First-principles data

A (20-1) slab of monoclinic Li3CaGa2 [C2/m, No. 12] was studied in r2SCAN, where its electron work function equals 2.7 eV.

half-Heusler TiPdSn was studied in r2SCAN, where its E_form equals -0.6 eV/atom.

monoclinic Ti3Ta2C4 [C2/m, No. 12] was studied in r2SCAN, where its K_0 equals 235 GPa.

monoclinic HfNi2B2 [C2/c, No. 15] was studied in r2SCAN, where its G-modulus equals 117 GPa and its Young's modulus equals 300 GPa.

Within r2SCAN, orthorhombic Hf3Cr2Ga6 [Pmmn, No. 59] is found to have a K_0 of 112 GPa.

ScGaO3 [P63cm] was studied in r2SCAN, where its G-modulus equals 92 GPa and its Young's modulus equals 239 GPa.

Within diffusion Monte Carlo on cohesion (with LDA's fixed nodes, against r2SCAN), orthorhombic CaAlO(BO3) [Ccc2, No. 37] is found to have a DMC correction to the cohesive energy of -0.08 eV/atom.

A (211) slab of tetragonal Li2HgSnTe4 [I-42m, No. 121] was studied in r2SCAN, where its surface energy σ equals 0.3 J m⁻².